Calculated properties

compound & symmetry & functional & average volume per atom [Å³ per atom] \\
\hline
TiMoSi$_2$ & P-6m2, #187 & PET-OMat-S (machine-learned potential) & 15.0 \\